Simulation summary

ωB97M-V/SMD//B3LYP-D4 gives the first transition state in the aqueous cleavage of the Si-O bond of Si(C6H5)(OH)2-OSiH3 (a cluster model of a low-k film or a silane's monolayer) by HF (3 further explicit waters, etchant at 1 mol/L, associative path; at this point: Si-F forms) a Si–O(leaving group) Wiberg bond index of 0.63, an IAO atomic charge at the Si centre of 1.81 e, an IAO charge on the leaving O of -1.03 e and a Wiberg bond index (WBI) for the incipient Si–F bond of 0.22.
ωB97M-V/SMD//B3LYP-D4 gives the first transition state in the aqueous cleavage of the Si-O bond of Si(CH=CH2)(CH3)2-OSiH3 (a cluster model of a silylated oxide or low-k film) by OH⁻ (3 further explicit waters, etchant at 1 mol/L, associative path; at this point: Si-O forms) a Si–O(leaving group) Wiberg bond index of 0.60, an IAO atomic charge at the Si centre of 1.52 e, an IAO charge on the leaving O of -1.03 e and a Wiberg bond index (WBI) for the incipient Si–O bond of 0.16.